Calculated properties

o-hafnia (Pca2_1), O monovacancy, O site with 4 Hf ligands, mean bond length 2.18 Å, net spin moment 0 μB when the charge is +2 and 1 μB when it is +1, metastable geometry at charge +1
functional: r2SCAN
remark: such values missed their lab check
lattice relaxation energy in charge state +2, starting from the relaxed structure of charge state +1: 1.32 eV
Huang–Rhys S of the final charge state +2 after a vertical transition at the geometry of charge state +1: 61
effective phonon energy ħΩ in charge state +2, along the +2/+1 configuration coordinate: 18 meV
lattice relaxation energy in charge state +1, starting from the relaxed structure of charge state +2: 1.38 eV
Huang–Rhys S of the final charge state +1 after a vertical transition at the geometry of charge state +2: 57
effective phonon energy ħΩ in charge state +1, along the +2/+1 configuration coordinate: 20 meV